DFT results

With HISS, we obtain for Ni2Ti2HfSi3 [#6] an electronic density of states near the Fermi level (within about 0.4 eV) of 0.466 states/eV per atom.
With OFR2, we obtain for neutral aluminum on the silver site in Al4Cu2AgIr [#156] (32-atom cell) an electronic density of states near the Fermi level (within about 0.4 eV) of 0.244 states/eV per atom.
With r²SCAN, we obtain for iron at the cobalt position (next to 8 Co and 4 Ir) in Co5Ir3 [#139] (1 in 20) an electronic density of states near the Fermi level (within about 0.4 eV) of 1.014 states/eV per atom, a spin polarization near E_F of -38.73 %, a total magnetic moment per cell of 50.07 μB and a largest on-site spin moment of 3.190 μB.
With r²SCAN, we obtain for a neutral vacant gold site in In4AgAu [#123] (24-atom cell) an electronic density of states near the Fermi level (within about 0.4 eV) of 0.362 states/eV per atom.
Calculations on Ir3Ti3SiGe2 [#189] with r²SCAN yield an electronic density of states near the Fermi level (within about 0.4 eV) of 0.633 states/eV per atom.
Calculations on a neutral vacant iron site in FeMn5Ge3 [#193] (36-atom cell) with optB86b-vdW yield an electronic density of states near the Fermi level (within about 0.4 eV) of 0.855 states/eV per atom, a spin polarization near E_F of -19.04 %, a total magnetic moment per cell of 59.68 μB and a largest on-site spin moment of 2.875 μB.
With BEEF-vdW, we obtain for CaPdBi [Pnma] an electronic density of states near the Fermi level (within about 0.4 eV) of 0.469 states/eV per atom.
Calculations on Cd5STe3Se [#8] with PBEsol yield an electronic density of states near the Fermi level (within about 0.4 eV) of 0.283 states/eV per atom.
With WC, we obtain for La4Po3Te [#221] an electronic density of states near the Fermi level (within about 0.4 eV) of 0.791 states/eV per atom.
Calculations on a neutral vacant calcium site in GaRh2CaGe [#107] (25-atom cell) with HSE06 yield an electronic density of states near the Fermi level (within about 0.4 eV) of 0.346 states/eV per atom.
With PBEsol, we obtain for a neutral vacant nickel site in TiNiSi-type NiMnGe (24-atom cell) an electronic density of states near the Fermi level (within about 0.4 eV) of 0.545 states/eV per atom, a spin polarization near E_F of -40.36 %, a total magnetic moment per cell of 22.79 μB and a largest on-site spin moment of 3.147 μB.
With PBEsol, we obtain for Pt2Si3 [#194] an electronic density of states near the Fermi level (within about 0.4 eV) of 0.294 states/eV per atom.
Calculations on a neutral Ga vacancy (5-fold site) in La2Rh4ZnGa3 [P-4m2] (30-atom cell) with HISS yield an electronic density of states near the Fermi level (within about 0.4 eV) of 0.343 states/eV per atom.
With r²SCAN, we obtain for corundum-type V2O3 an electronic density of states near the Fermi level (within about 0.4 eV) of 0.479 states/eV per atom, a spin polarization near E_F of 99.12 % and a largest on-site spin moment of 1.660 μB. Experiment gives it an ordered moment of 1.2 μB (for V).
With TPSS, we obtain for carbon at the germanium position (site 2 of 6) in ordered Sn0.3Ge0.6Si0.1 [#8] (1 in 18) an electronic density of states near the Fermi level (within about 0.4 eV) of 0.083 states/eV per atom.
Calculations on zinc at the copper position in CuAuPt2 [#194] (12.5% Zn) with HISS yield an electronic density of states near the Fermi level (within about 0.4 eV) of 0.314 states/eV per atom.
Calculations on NbTi7N8 [#166] with LAK yield an electronic density of states near the Fermi level (within about 0.4 eV) of 0.412 states/eV per atom.
Calculations on a neutral vacant sulfur site (site 1 of 4) in Zr2Hf3S8Te2 [#164] (45-atom cell) with rVV10 yield an electronic density of states near the Fermi level (within about 0.4 eV) of 0.334 states/eV per atom.
With PBEsol, we obtain for Ir substituting for Rh in Mg2RhCoSb2 [C2/c] (1 in 4) an electronic density of states near the Fermi level (within about 0.4 eV) of 0.551 states/eV per atom, a spin polarization near E_F of -1.82 %, a total magnetic moment per cell of 3.619 μB and a largest on-site spin moment of 0.833 μB.
Calculations on neutral copper in an interstitial position in FeCa6N5 [#193] (24-atom cell) with HSE06 yield an electronic density of states near the Fermi level (within about 0.4 eV) of 0.140 states/eV per atom, a spin polarization near E_F of 97.18 %, a total magnetic moment per cell of 5 μB and a largest on-site spin moment of 2.200 μB.
Calculations on CoPtPdCu [P4mm] with r2SCAN+rVV10 yield an electronic density of states near the Fermi level (within about 0.4 eV) of 0.719 states/eV per atom, a spin polarization near E_F of -53.58 % and a largest on-site spin moment of 2.223 μB.
With HSE06, we obtain for a sheet of GeSbTe3 an electronic density of states near the Fermi level (within about 0.4 eV) of 0.412 states/eV per atom.
Calculations on a neutral vacant selenium site (site 1 of 8) in W2NbTaSe8 [#156] (36-atom cell) with rev-vdW-DF2 yield an electronic density of states near the Fermi level (within about 0.4 eV) of 0.304 states/eV per atom.
With HSEsol, we obtain for a neutral In-on-Bi antisite in MgInBi [Pnma] (24-atom cell) an electronic density of states near the Fermi level (within about 0.4 eV) of 0.284 states/eV per atom.
Calculations on Pb substituting for Al (site 3 of 4) in Al4Hf2ZrC6 [R3m] (1 in 16) with HSE06 yield an electronic density of states near the Fermi level (within about 0.4 eV) of 0.070 states/eV per atom.
With GAM, we obtain for titanium at the indium position (site 2 of 2) in In3Te4 [#166] (1 in 12) an electronic density of states near the Fermi level (within about 0.4 eV) of 0.329 states/eV per atom.
Calculations on FeCrLaP2 [#119] with HSE06 yield an electronic density of states near the Fermi level (within about 0.4 eV) of 0.285 states/eV per atom, a spin polarization near E_F of 10.57 % and a largest on-site spin moment of 2.249 μB.
Calculations on a neutral vacant molybdenum site (next to 6 Mo and 2 W) in ordered W0.625Mo0.375 [#25] (32-atom cell) with r²SCAN yield an electronic density of states near the Fermi level (within about 0.4 eV) of 0.511 states/eV per atom.
With SOGGA11, we obtain for Mo3ZrS8 [#187] an electronic density of states near the Fermi level (within about 0.4 eV) of 0.138 states/eV per atom.
Calculations on a neutral Ti-on-Mo antisite (site 1 of 3) in Zr2TiMo3N6 [P312] (36-atom cell) with r2SCAN-L yield an electronic density of states near the Fermi level (within about 0.4 eV) of 0.348 states/eV per atom.
Calculations on a neutral vacant germanium site (next to 5 Ge, 4 Hf and 1 Ta) in TaHf2Ge6 [#21] (36-atom cell) with r²SCAN yield an electronic density of states near the Fermi level (within about 0.4 eV) of 0.355 states/eV per atom.
Calculations on a neutral vacant nitrogen site in RuLaNAs [#129] (32-atom cell) with r²SCAN yield an electronic density of states near the Fermi level (within about 0.4 eV) of 0.435 states/eV per atom.